Calculated properties

According to RPBE on rescaled r2SCAN geometries, F at an interstitial site in V2N (P-31m) (lowest-energy site, F coordinated by 6 V and 8 N, relative to gas-phase F2) (remark: not checked against measurements) has a solution energy (without zero-point energy) of 0.13 eV and a solution energy (with zero-point energy from r2SCAN) of 0.15 eV. At the r2SCAN+rVV10 on r2SCAN geometries level, an extra Au atom in amorphous Si3N4 (charge -1, Fermi level at mid-gap, mean over cells' lowest sites) (remark: not checked against measurements; a learned potential made the glass; the guest binds to a flaw of the glass in some cells) shows a solution energy (against bulk Au) of 1.86 eV and a solution energy (against a free Au atom) of -1.96 eV. At the RPBE on r2SCAN geometries level, interstitial W in Ti2AlC (P63/mmc) (remark: not checked against measurements; a lower, disordered structure isn't counted; it pushes an atom of Ti off its site) shows a solution energy (against bulk W) of 2.60 eV. According to r²SCAN, Ti-site In in Ti3SiC2 (P63/mmc) (lowest-energy inequivalent site) (remark: not checked against measurements) has a solution energy (against bulk In and bulk Ti) of 4.46 eV. According to r²SCAN, the C–vacancy complex in W (Pm-3n) (most stable inequivalent W site, C coordinated by 6 W, vacancy formation included, C from CH4 releasing H2) (remark: not checked against measurements) has a solution energy (without zero-point energy) of 5.24 eV and a solution energy (with zero-point energy) of 4.65 eV. According to r2SCAN+rVV10 on r2SCAN geometries, an extra Co atom in borophosphosilicate glass at a 3:2:14 ratio of B to P to Si (charge +1, Fermi level at the gap centre, ⟨lowest-energy site⟩ averaged over the simulation cells) (remark: not checked against measurements; the glass is a bond-switching model) has a solution energy (against bulk Co) of 1.65 eV and a solution energy (against a free Co atom) of -3.25 eV. According to RPBE on r2SCAN geometries, Si-site Ca in IrSi (Pnma) (remark: not checked against measurements; may not be converged with the cell's size) has a solution energy (against bulk Ca and bulk Si) of 2.75 eV. At the PBEsol on r2SCAN geometries level, an Ru atom inserted into amorphous ZrSiO4 (charge -1, Fermi level at the gap centre, ⟨lowest-energy site⟩ averaged over the simulation cells) (remark: not checked against measurements; a learned potential made the glass) shows a solution energy (against bulk Ru) of 4.90 eV and a solution energy (against a free Ru atom) of -2.87 eV. According to PBEsol on r2SCAN geometries, Ru on Si's site in Pd2Si (P-62m) (the lowest of the inequivalent sites, rich limits set by the pure elements or spontaneous vacancies, ignoring other compounds) (remark: not checked against measurements) has a solution energy (Pd-rich, Ru from bulk Ru) of 1.83 eV and a solution energy (Si-rich, Ru from bulk Ru) of 4.12 eV. At the r²SCAN level, Nb-site Mn in NbN (P-6m2) (remark: not checked against measurements) shows a solution energy (against bulk Mn and bulk Nb) of 2.09 eV. According to optB86b-vdW on r2SCAN geometries, Rh-site Ni in RhSi (Pnma) (remark: not checked against measurements) has a solution energy (against bulk Ni and bulk Rh) of 0.66 eV. According to RPBE on r2SCAN geometries, an Pd atom inserted into amorphous ZrB2 (starting positions at the largest voids, after relaxation, mean over sites) (remark: not checked against measurements; a learned potential made the glass) has a solution energy (against bulk Pd) of -0.36 eV. At the RPBE on rescaled r2SCAN geometries level, P at an interstitial site in MoN (Pnma) (minimum-energy position, for PH3 decomposing to dissolved P and free H2) (remark: not checked against measurements; the defect's cell may have distorted, which slightly raises its energy; the small cell strains the interstitial, raising its energy) shows a solution energy (without zero-point energy) of 4.35 eV and a solution energy (with zero-point energy from r2SCAN) of 4.21 eV. At the RPBE on r2SCAN geometries level, Al-site Os in Mo3Al (Pm-3n) (remark: not checked against measurements) shows a solution energy (against bulk Os and bulk Al) of 1.46 eV. At the PBEsol on r2SCAN geometries level, an Sn atom inserted into amorphous Ta4N (starting positions at the largest voids, after relaxation, mean over sites) (remark: not checked against measurements; a learned potential made the glass) shows a solution energy (against bulk Sn) of 0.07 eV. According to RPBE on rescaled r2SCAN geometries, interstitial Cl in RuO2 (P42/mnm) (most stable site, Cl takes a site of O and pushes that atom out, Cl next to 3 Ru and 8 O, host O displaced off the lattice sites, Cl taken from HCl with release of H2) (remark: not checked against measurements; run without spin, though r2SCAN would give the crystal moments) has a solution energy (without zero-point energy) of 6.21 eV and a solution energy (with zero-point energy from r2SCAN) of 6.22 eV. According to r2SCAN+rVV10, one He atom in amorphous MgAl2O4 (at one cell's lowest site, centred 2.48 Å from the nearest atom of the undisturbed glass, closest contact He to O 2.54 Å) (remark: not checked against measurements; a learned potential made the glass) has a solution energy (from the free gas, negative if bound) of 0.18 eV and a zero-point correction to the solution energy of 0.05 eV. According to HSE06 on r2SCAN geometries, an extra Ti atom in amorphous SiOₓ with x = 1.5 (charge +3, Fermi level at the gap centre, ⟨lowest-energy site⟩ averaged over the simulation cells) (remark: not checked against measurements; the glass is a bond-switching model; the glass settled further in some cells) has a solution energy (against a free Ti atom) of 1.13 eV. According to HSE06 on r2SCAN geometries, an Mg atom inserted into amorphous Si4O5N2 (in the 0 charge state, mean over the most stable site of each cell) (remark: not checked against measurements; a learned potential made the glass) has a solution energy (against a free Mg atom) of -1.92 eV. According to RPBE on r2SCAN geometries, Ta-site Cr in TaN (P-62m) (lowest of the nonequivalent sites, elemental-reference or zero-vacancy-energy bounds for the rich limits, equilibrium with other compounds disregarded) (remark: not checked against measurements; may not be converged with the cell's size) has a solution energy (Ta-rich, Cr from bulk Cr) of 1.58 eV and a solution energy (N-rich, Cr from bulk Cr) of -0.38 eV. At the RPBE on rescaled r2SCAN geometries level, He at an interstitial site in OsAl (Pm-3m) (preferred site, He with 2 Os and 4 Al as neighbors, referenced to gas-phase He) (remark: not checked against measurements) shows a solution energy (without zero-point energy) of 4.99 eV and a solution energy (with zero-point energy from r2SCAN) of 5.08 eV. According to optB86b-vdW on r2SCAN geometries, vanadium at an interstitial site in Ti5Si3 (P63/mcm) (remark: not checked against measurements) has a solution energy (against bulk V) of 2.25 eV. At the r2SCAN+rVV10 on r2SCAN geometries level, a single Rh impurity atom in H-free SiOC glass with 9% C (charge +2, Fermi level at the gap centre, ⟨lowest-energy site⟩ averaged over the simulation cells) (remark: not checked against measurements; the glass is a bond-switching model) shows a solution energy (against bulk Rh) of 5.63 eV and a solution energy (against a free Rh atom) of -0.16 eV. According to optB86b-vdW on r2SCAN geometries, Si-site Ca in CoSi2 (Fm-3m) (remark: not checked against measurements) has a solution energy (against bulk Ca and bulk Si) of 2.54 eV.